Crystal; Space group; Case; Functional; Remark; Result
BaSrTe2; R3m; (11-20) surface, 7.0 Å film; HSE; -; conduction band minimum below the vacuum level 2.10 eV
Cs2TcBr4I2; I4/mmm; (101) surface, 12.4 Å film; rev-vdW-DF2; doubtful: it includes the strain energy of another functional's geometry; surface energy per unit area 0.17 J/m²